Calculated properties

Within HSE06-D3(BJ)//r2SCAN+rVV10, the reaction [C2H3O2]* + HfCp(OMe)3 → OMe* + [C2H3O2]Hf(C5H5)(OMe)2 (HfCp(OMe)3 = (cyclopentadienyl)trimethoxohafnium) at a full inhibitor layer of acetic acid (bound by AcOH + OH* → C2H3O2* + H2O; 3.4 per nm²) on OH-terminated amorphous SiO2 (4.1 OH nm⁻²) (simulation cell cross-section 1.45 nm²) (remark: not checked against measurements; one patch of a glass that a learned potential made; the slab has a lower form) is found to have a transition-state energy (relative to the separated reactants) of 0.05 eV, an activation barrier (from the adsorbed state) of 0.80 eV, a reaction energy (from the separated reactants to the adsorbed products) of -1.27 eV and a reaction energy (from the separated reactants to the separated products) of -0.34 eV.